DFT results

HSE06 predicts that RhCu6Ag2 (Imm2) has a theoretical band gap of 0.0 eV.